Task: estimate the LDA result for YIr2O6 (11-20) (space group #162) (5.2 Å film) (remark: not the ground state).
Answer: total magnetic moment per atom 0.00 μ_B/atom

Q: What does r2SCAN+SOC give for the (11-20) surface of BaVF6 (space group R-3) (3.7 Å film)?
A: The total magnetic moment per atom is 0.12 μ_B/atom.

Task: estimate the r²SCAN result for a (010) film of TaMoSi (about 12 Å thick ({100} on the underlying tetragonal axes), with V for the outermost Ta).
Answer: total magnetic moment per atom 0.21 μ_B/atom

Task: estimate the r2SCAN+D3(BJ) result for WV3Se8 (space group Cm).
Answer: total magnetic moment per atom 0.22 μ_B/atom

Task: estimate the HSEsol result for TiVO4 (010) (space group #44) (5.6 Å film).
Answer: total magnetic moment per atom 0.17 μ_B/atom

Task: estimate the r²SCAN result for MgFeNi2C (space group P4/mmm).
Answer: total magnetic moment per atom 0.39 μ_B/atom

Q: What does r²SCAN give for MnCoPt2Ni2 (001) (space group #10) (6.3 Å film)?
A: The total magnetic moment per atom is 1.37 μ_B/atom.

Q: What does PBEsol+SOC give for Ag2MnCr2S6 (110) (space group #12) (10.1 Å film)?
A: The total magnetic moment per atom is 0.82 μ_B/atom.

Q: What does PBEsol+SOC give for Li2UN2 (space group P-3m1)?
A: The total magnetic moment per atom is 0.23 μ_B/atom.

Q: What does HSE06 give for a (111) film of VPd3 (about 11 Å thick)?
A: The total magnetic moment per atom is 0.48 μ_B/atom.

Task: estimate the MS0 result for ZrCo2As2 (100) (space group #129) (7.9 Å film).
Answer: total magnetic moment per atom 0.30 μ_B/atom

Task: estimate the PBEsol+U result for HoAu2 (001) (space group #139) (4.5 Å film).
Answer: total magnetic moment per atom 1.14 μ_B/atom

Q: What does r²SCAN give for a (110) film of Ir4Co5 (about 11 Å thick ({100} on the underlying cubic axes))?
A: The total magnetic moment per atom is 1.26 μ_B/atom.

Q: What does HSE06 give for MnPd4 (001) (space group #87) (7.8 Å film) (remark: not the ground state)?
A: The total magnetic moment per atom is 1.10 μ_B/atom.

Task: estimate the HSE06 result for BaSrBi2NiTe2O12 (space group #146).
Answer: total magnetic moment per atom 0.11 μ_B/atom

Q: What does HSE06 give for FrRhF6 (11-20) (space group #148) (12.0 Å film) (remark: doubtful: the cell isn't fully relaxed)?
A: The total magnetic moment per atom is 0.25 μ_B/atom.

Task: estimate the LDA result for FeRuCoNi (space group Fmmm).
Answer: total magnetic moment per atom 0.71 μ_B/atom

Task: estimate the r²SCAN result for NpCu2Ge2 (100) (space group #139) (6.0 Å film).
Answer: total magnetic moment per atom 0.90 μ_B/atom

Q: What does HSE06 give for MnCoSe2 (space group P-4m2) (remark: doubtful)?
A: The total magnetic moment per atom is 0.50 μ_B/atom.

Task: estimate the PBEsol+SOC result for L12 Ni3Fe (311) (space group #221) (4.2 Å film).
Answer: total magnetic moment per atom 1.25 μ_B/atom

Task: estimate the PBEsol result for FeCoB (space group #46).
Answer: total magnetic moment per atom 0.96 μ_B/atom

Q: What does PBEsol give for MnPd8 (110) (space group #139) (11.6 Å film)?
A: The total magnetic moment per atom is 0.56 μ_B/atom.

Task: estimate the r²SCAN result for Sr2IrNiO6 (100) (space group #87) (5.5 Å film).
Answer: total magnetic moment per atom 0.30 μ_B/atom

Task: estimate the HSE06 result for Co2Ni2InSb (11-20) (space group #187) (4.2 Å film) (remark: not the ground state).
Answer: total magnetic moment per atom 0.95 μ_B/atom

Q: What does PBEsol+SOC give for FePdAl2 (110) (space group #123) (4.1 Å film)?
A: The total magnetic moment per atom is 0.62 μ_B/atom.

Task: estimate the WC result for Fe4PdNi7 (space group #2).
Answer: total magnetic moment per atom 1.34 μ_B/atom

Q: What does LDA give for Sc5CoAg4 (110) (space group #123) (6.9 Å film) (remark: doubtful)?
A: The total magnetic moment per atom is 0.00 μ_B/atom.

Q: What does SCAN+rVV10 give for Sr3HfRu2O9 (space group P-3m1)?
A: The total magnetic moment per atom is 0.27 μ_B/atom.

Q: What does PBEsol give for beta-cobalt metal (111) (18.0 Å film)?
A: The total magnetic moment per atom is 1.61 μ_B/atom.

Q: What does r²SCAN give for Rh4Co (11-20) (space group #166) (6.6 Å film)?
A: The total magnetic moment per atom is 0.87 μ_B/atom.

Task: estimate the PBEsol result for FePd6Cu2 (space group #69).
Answer: total magnetic moment per atom 0.51 μ_B/atom

Task: estimate the HSE06 result for LaRh2O6 (space group #162).
Answer: total magnetic moment per atom 0.33 μ_B/atom